According to r2SCAN, BaCa$_{2}$Mg intermetallic (#123) has an enthalpy of formation of 0.00 eV/atom.

At the AM05 level, the indium manganese gallium fluoride InMnGaF$_{6}$ (#149) (+3% biaxial strain in the (0001) plane, other dimensions held) shows a calculated E$_{g}$ of 2.42 eV.

At the r2SCAN level, Fe$_{5}$Ga intermetallic (#65) (-1.6% biaxial strain in the (001) plane) shows a calculated E$_{g}$ of 0.00 eV.

At the r2SCAN level, B$_{2}$PAs (#122) (-1.5% uniaxial strain along [110]) shows a static dielectric constant κ of 9.2.